First-principles data

WHf<sub>4</sub>Si<sub>5</sub> [R-3m] by DFT-LDA (remark: doubtful) => D(E) averaged from about 0.2 eV below to about 0.2 eV above E<sub>F</sub> 0.303 states/eV per atom